Simulation summary

With PET-MAD-S 1.6 (machine-learned potential), we obtain for TiRhPtAu (I-4m2) a lowest zone-center optical phonon frequency (negative if imaginary) of 125.7 cm^-1.

Calculations on Ba2Mg2BiSbH2 (P21/m) with PBEsol yield a bulk modulus K of 34 GPa.